Calculated properties

The Ga_Nb defect in ferroelectric NbLiO3 in R3c, no. 161 (1-in-8 replacement) was studied in LDA+U+SOC, where its net spin magnetisation per cell equals 1.999 μB, its largest atomic spin magnetic moment equals 0.447 μB and its largest single-atom μ_orb (magnitude) equals 0.004 μB. NiMg4O5 in C2/m, no. 12 was studied in vdW-DF2, where its largest atomic spin magnetic moment equals 1.541 μB. Within PBEsol, SnInTi4C2 in P-6m2, no. 187 is found to have a mean atomic volume of 15 Å³ per atom. Within HSE06, the (110) surface of TiTaNb2N4 in P4mm (10.8 Å film) (remark: doubtful: it includes the strain energy of another functional's geometry) is found to have a specific surface energy of 1.3 J/m2. Within r²SCAN+D3(BJ)-ATM, the neutral V_Br defect (3-fold site) in ThCs2Br5I in I4mm, no. 107 (36-atom supercell, referenced to the pure elements) is found to have a defect formation energy of 4.3 eV. The Sc_Zn defect in ilmenite SnZnO3 (1-in-8 replacement) was studied in PBEsol, where its ΔE_sub equals -4.4 eV. The (11-20) surface of ordered Ga0.5Al0.5P in R-3m, no. 166 (3.8 Å thick film) was studied in r2SCAN, where its electron affinity equals 4.4 eV. ordered MgSn0.75Ge0.25N2 in P1, no. 1 was studied in PET-OMAD-S (machine-learned potential), where its mean atomic volume equals 13 Å³ per atom. The neutral Al_Nb defect (next to 1 Al, 3 Nb and 12 V) in AlV8Nb3 in P3m1, no. 156 (calculated in a cell of 36 atoms) was studied in r2SCAN, where its mean outward relaxation of the nearest neighbours around the defect equals -0.012 Å and its maximum host-atom displacement equals 0.079 Å. The (010) surface of Pb3SSe2 in P2_1/m, no. 11 (6.4 Å thick film) was studied in HSE06, where its calculated bandgap energy equals 1.2 eV. Within HSE06, the Sb_Bi defect in BiSn2Au6 in C2/c, no. 15 (1-in-4 replacement) is found to have a D(E) averaged from about 0.4 eV below to about 0.4 eV above E_F of 0.315 states/eV per atom. ordered In0.8Ga0.2As in I-4, no. 82 was studied in r²SCAN+SOC (remark: doubtful: it includes the strain energy of another functional's geometry), where its E_form equals -0.4 eV atom⁻¹. GaCuPt2 in I4/mmm, no. 139 was studied in r2SCAN, where its D(E) averaged from about 0.2 eV below to about 0.2 eV above E_F equals 0.240 states/eV per atom and its average Fermi velocity equals 10.10 10⁵ m/s. Within r²SCAN+rVV10, the Pt_Fe defect (site 1 of 4) in GaFe8Sc3 in Cm, no. 8 (1-in-24 replacement) (remark: doubtful: it includes the strain energy of another functional's geometry) is found to have a ΔE_sub of -1.8 eV. Ag substituting for Au in Mg3Au in P31m (1 in 18) was studied in r2SCAN (remark: doubtful: it includes the strain energy of another functional's geometry), where its ΔE_sub equals 1.3 eV. The (10-10) surface of GaCu2Y3Mg3 in P-62m, no. 189 (19.3 Å thick film) was studied in HISS, where its calculated bandgap energy equals 0.0 eV.